DFT results

At the r²SCAN+rVV10 level, the reaction phenol → C6H5O* + H* (by C-H scission) on clean (110) facet of W (1.13 nm² supercell) shows a Bader charge of the reacting C atom at the transition state of -0.46 e and a Bader charge of the reacting H atom at the transition state of -0.14 e. At the r²SCAN+rVV10 level, the reaction Ru(acac)2(CO)2 → Ru(acac)2(CO)* + CO* (Ru(acac)2(CO)2 = bis(acetylacetonato)dicarbonylruthenium) at a full inhibitor layer of aniline (bound by aniline → C6H6N* + ½ H2; 1.9 per nm²), less one molecule per cell, on clean (0001) facet of Ru (1.57 nm² supercell) shows a Bader charge of the reacting C atom at the transition state of 0.79 e.